{"formula": "first transition state in the aqueous cleavage of the Si-Ge bond of Si(OH)3-GeH3 (a cluster model of SiGe) by F⁻ with NH4⁺", "case": "3 further explicit waters, etchant at 1 mol/L, its parts already together, associative path; at this point: Si-F forms", "xc": "B3LYP-D4/C-PCM", "Si-Ge distance (bond to the leaving group) [Å]": 2.379, "magnitude of the imaginary frequency [cm-1]": 122, "Si-F distance (forming bond) [Å]": 2.214, "angle between the forming bond and the bond to the leaving group [degrees]": 80}